Formula, Case, Functional, Remark, Result
gaseous GaMe2Et, name: ethyldimethylgallium, G0W0@ωB97X-D3(BJ)//ωB97X-D3(BJ), not checked against measurements, "binding energy of occupied level 8 (counted from the highest, with levels of like energy grouped) 15.0 eV; binding energy of occupied level 9 (counted from the highest, with levels of like energy grouped) 19.9 eV; binding energy of occupied level 10 (counted from the highest, with levels of like energy grouped) 21.7 eV; binding energy of occupied level 11 (counted from the highest, with levels of like energy grouped) 23.7 eV; binding energy of occupied level 12 (counted from the highest, with levels of like energy grouped) 25.3 eV; binding energy of occupied level 13 (counted from the highest, with levels of like energy grouped) 25.4 eV"
gaseous TeH(SMe), name: hydrido(methanethiolato)tellurium, G0W0@ωB97X-D3(BJ)//ωB97X-D3(BJ), not checked against measurements, "binding energy of occupied level 8 (counted from the highest, with levels of like energy grouped) 21.4 eV; binding energy of occupied level 9 (counted from the highest, with levels of like energy grouped) 24.4 eV"